DFT results

crystal; system; method; remark; O 1s binding energy shift in the initial-state approximation, relative to the O mean in the pristine film [eV]; O 1s BE shift (initial state only, same atom, defective minus pristine) [eV]
amorphous InGaZnO4 with a low mass density of 5.53 g cm⁻³; "O atom (bonded to 1 In and 3 Zn; 3.95 Å from the defect) at interstitial H (charge -1; as a hydroxyl; nearest metals Zn at 2.4 Å, Zn at 2.4 Å, Ga at 2.5 Å, In at 2.9 Å and Ga at 2.9 Å)"; r²SCAN; "not checked against measurements; a learned potential made the glass; metals trap two of the electrons, and in HSE06 such forms are almost never as stable as charge +1; includes a lasting rearrangement of the glass; without the cell's charged background, about 0.2 eV higher per unit of positive charge; with the core hole its sign may differ"; -0.30; -0.17